| crystal | symmetry | functional | result |
|---|---|---|---|
| ScMgZrZn | F-43m | r2SCAN | E_f -0.11 eV per atom |
| Mg2NiP | Amm2 | r2SCAN | volume-specific absorption cross-section σ_abs/V of a small sphere in H₂O (400–700 nm) 21 μm²/μm³; volume-specific absorption cross-section σ_abs/V of a small sphere in H₂O (700–1350 nm) 6.3 μm²/μm³ |
| Hf4C2BiP | P-6m2 | r2SCAN | bulk modulus B 155 GPa |
| Ba3Mn2RuO9 | R3m | r2SCAN+U shifted to the HSE06 gap | ordinary-ray index of refraction at a wavelength of 589 nm 2.46; refractive index for 589 nm light polarised parallel to the c-axis 2.75 |
| Zr2N | R-3m | HSE06 | maximum absolute site-projected moment within Zr spheres 0.14 μB |
| La3Au2Ge4 | C2/m | r2SCAN | 4s-projected electron count per Ge site in the occupied bands 1.4; centre of gravity of the occupied Ge 4s states with respect to the Fermi energy -8.83 eV; 4p-projected electron count per Ge site in the occupied bands 2.9; centre of gravity of the occupied Ge 4p states with respect to the Fermi energy -2.90 eV |
| PdGeS | Pca21 | r2SCAN | linear pressure coefficient of E_g 25.0 meV/GPa; calculated derivative of the band gap with respect to ln V -2.95 eV; calculated hydrostatic deformation potential of the lowest direct gap (dE/d ln V) -4.05 eV; bulk modulus under hydrostatic loading 118 GPa |
| BaZnSbF | P4/nmm | r2SCAN | average Bader charge of Ba 1.56 e; average Bader charge of Zn 0.36 e; average Bader charge of Sb -1.04 e; average Bader charge of F -0.87 e |
| Ca2WO5 | P21/c | r2SCAN | volume per atom 12.8 Å³ per atom |
| Cs2MgZnSb2 | Ibam | r2SCAN+rVV10 | d_NN(Zn–Sb) 2.80 angstrom; d_NN(Mg–Sb) 2.91 angstrom; d_NN(Cs–Sb) 3.67 angstrom |
| PbZnO2 | Pmn21 | r2SCAN+rVV10 shifted to the HSE06 gap | real part of the refractive index for E ∥ a at 589 nm 2.42; b-axis refractive index at 589 nm 2.31; refractive index for 589 nm light polarised parallel to the c-axis 2.31 |
| TlVHCl6 | P1 | r2SCAN+U+rVV10 | net magnetic moment μ 0.11 Bohr magnetons per atom |